First-principles data

[CHGNet 0.3.0 (machine-learned potential)] rhombohedral cesium hexafluoroantimonate (CsSbF6) [R-3, no. 148], (11-20) facet, 7.6 Å film (remark: doubtful): E_surf = 0.07 J m⁻²
[WC] trigonal In6AsP2Sb3 [P31m, no. 157], (10-10) facet, 20.1 Å film (remark: doubtful: it includes the strain energy of another functional's geometry): E_surf = 0.39 J m⁻²
[PBEsol] orthorhombic Mg6SiSnGe [Imm2, no. 44], (1 0 0) facet, 9.2 Å film (remark: doubtful: it includes the strain energy of another functional's geometry): E_surf = 0.74 J m⁻²
[r2SCAN] hexagonal MgGdGa [P-62m, no. 189], (10-10) facet, 6.3 Å film (remark: doubtful: it includes the strain energy of another functional's geometry): E_surf = 1.27 J m⁻²
[PBE] monoclinic Al2GeSiO7 [Cm, no. 8], (0 1 0) facet, 7.8 Å film (remark: doubtful: it includes the strain energy of another functional's geometry): E_surf = 1.47 J m⁻²
[r2SCAN] orthorhombic TiMoP2 [Imm2, no. 44], (0 1 0) facet, 9.8 Å film: E_surf = 2.56 J m⁻²
[vdW-DF-cx] RuPt [P-6m2], (11-20) surface, 5.5 Å film (remark: doubtful: it includes the strain energy of another functional's geometry): E_surf = 2.95 J m⁻²
[PBE] scheelite-type rubidium pertechnetate [I41/a, no. 88], (0 0 1) facet, 9.8 Å film: E_surf = 0.18 J m⁻²
[RPBE] trigonal Li2F [P-3m1, no. 164], (11-20) facet, 7.2 Å film (remark: doubtful: it includes the strain energy of another functional's geometry): E_surf = 0.37 J m⁻²
[WC] wurtzite zinc sulfide, (10-10) facet, 10.0 Å film (remark: doubtful: it includes the strain energy of another functional's geometry): E_surf = 0.54 J m⁻²
[PBE+D3(BJ)] triclinic CuZn2As2O8 [P-1, no. 2], (0 0 1) facet, 12.6 Å film (remark: doubtful: it includes the strain energy of another functional's geometry): E_surf = 0.47 J m⁻²
[PET-OMAD-S (machine-learned potential)] monoclinic Nb6C5, (1 1 0) facet, 13.5 Å film: E_surf = 2.79 J m⁻²